With r2SCAN+rVV10, we obtain for a surface Al atom (bonded to 3 N, and to Cl of the adsorbate; 2.0 Å below the adsorbate-free surface's top heavy atom) beside reacted SiCl4 (split into Cl3H2NSi (with NH2 from the slab, with no bond to the surface) and Cl (on Al)) on AlN(0001), with NH2 on three in four of the top Al atoms and NH3 on the rest (coverage 1.00 per nm²) (remark: the slab has an unscreened polarization field; other products may be lower) an Al-N bond distance of 1.87 Å and an aluminum–chlorine bond distance to the adsorbate of 2.22 Å.
Calculations on Al_Zn–N_O in wurtzite zinc oxide (P6₃mc, no. 186) (Cs geometry, charge q = 0) with PBEsol at r2SCAN's lattice yield an Al-N bond distance at the defect site of 1.821 Å.